{"formula": "Y3Sc2Al3", "sg": "Immm", "xc": "r2SCAN", "ωp [eV]": 3.01, "rms Fermi velocity ⟨v_F²⟩^(1/2) [×10⁵ m/s]": 3.56, "electrical resistivity times electron MFP [×10⁻¹⁶ Ω m²]": 20.3, "minimum plasma frequency [eV]": 2.27, "maximum plasma frequency [eV]": 3.63, "ρλ product along the best axis [×10⁻¹⁶ Ω m²]": 13.8}
{"formula": "PdAg₂Au₂", "sg": "P1̄, #2", "xc": "r2SCAN", "ρλ figure of merit along the worst transport axis [×10⁻¹⁶ Ω m²]": 14.4}
{"formula": "Ba2CrTiO6", "sg": "I4/mmm", "xc": "r2SCAN+U", "net spin moment [μB/atom]": 0.00}
{"formula": "RbCuFe(PO₄)₂", "sg": "P2₁/c, #14", "xc": "r2SCAN+U", "convex hull distance ΔE_hull [meV/atom]": 0.0, "D_calc [g cm⁻³]": 3.95}
{"formula": "Rb3Bi2Br9", "sg": "P21/c", "xc": "r2SCAN+rVV10", "normalized first moment of the occupied Br 4p projected density of states about the VBM [eV]": -1.40}
{"formula": "ZrTiNb₁₄", "sg": "Cmmm, #65", "xc": "r2SCAN", "principal component of the electric field gradient at the zirconium site [×10²¹ V/m²]": 1.23, "asymmetry parameter of the electric field gradient at Zr": 0.37, "absolute value of eQV_zz/h at the zirconium nucleus [MHz]": 5.22, "maximum zirconium nuclear quadrupole resonance (NQR) frequency [MHz]": 1.53, "principal component of the electric field gradient at the titanium site [×10²¹ V/m²]": 0.76, "asymmetry parameter of the electric field gradient at Ti": 0.48}
{"formula": "Ba₂Pt₄InSn", "sg": "P3̄m1, #164", "xc": "r2SCAN", "absolute value of eQV_zz/h at the indium nucleus [MHz]": 419, "maximum indium nuclear quadrupole resonance (NQR) frequency [MHz]": 69.9, "principal component of the electric field gradient at the tin site [×10²¹ V/m²]": 15.5, "asymmetry parameter of the electric field gradient at Sn": 0.00}
{"formula": "C12H8Cl6O2", "sg": "P-1", "xc": "r2SCAN+rVV10", "nearest-neighbour C–H distance [Å]": 1.08, "nearest-neighbour C–O distance [Å]": 1.21, "NN C–C separation [Å]": 1.34, "nearest-neighbour C–Cl distance [Å]": 1.69}